formula; space group; functional; density [g/cm^3]; average nearest-neighbour interatomic distance [angstrom]; cell length a [angstrom]; lattice constant c [angstrom]; mean distance between the calcium site and the 6 closest atoms [angstrom]; measured
CaCN2; R-3m; DFT (PBEsol); 2.324; 1.538; 3.663; 14.78; 2.446; density = 2.29 g/cm³ (given as specific gravity), a = 3.67, c = 14.85 Å (CsCl2I type)